Simulation summary

cubic cobalt disilicide (space group Fm-3m), fluorite-type structure, in shear on (110) along [001], other stresses relaxed by RPBE (remark: past the first instability in r2SCAN) -> true shear stress (at 24.5% shear strain) 14.1 GPa, true shear stress (at 28% shear strain) 16.6 GPa, true shear stress (at 31.5% shear strain) 18.4 GPa, true shear stress (at 33.6% shear strain) 18.5 GPa, true shear stress (at 35% shear strain) 18.5 GPa, true shear stress (at 36.8% shear strain) 18.0 GPa
w-aluminum nitride, (Ca_{Al} + v_{Al}) complex, net spin 1 μB at charge -1 and 2 μB at charge -2, in a metastable form at charge -2 by DD-r2SCAN (remark: the pair isn't bound at some charges) -> mass-weighted displacement ΔQ between the charge states (-1/-2) 2.15 amu^½ Å, largest displacement of an atom between the charge states (-1/-2) 0.24 Å